According to HSE, the Y-Nb pair (Y(Zr)–Nb(Zr)) in monoclinic zirconium(IV) oxide (charge -1, spin 1/2, about C1 symmetry, nucleus: Nb with 7 O at 2.01 to 2.28 Å, part of the defect and with the most spin) (remark: transition-metal guests' couplings missed their lab check; the orbital term is left out, and may be large) has an anisotropic hyperfine constant b of ⁹³Nb (A∥ = a + 2b) of 93.4 MHz. According to r²SCAN on HSE06 geometries, Nb on Hf's site next to Zr on Hf's site in monoclinic HfO2 [P21/c] (charge -1, spin 1, about C1 symmetry, nucleus: Nb with 7 O at 2.11 to 2.28 Å, part of the defect and with the most spin) (remark: transition-metal guests' couplings missed their lab check; the orbital term is left out, and may be large; in a test radical the isotropic part was over 25% off the all-electron value) has an anisotropic hyperfine constant b of ⁹³Nb (A∥ = a + 2b) of 23.6 MHz.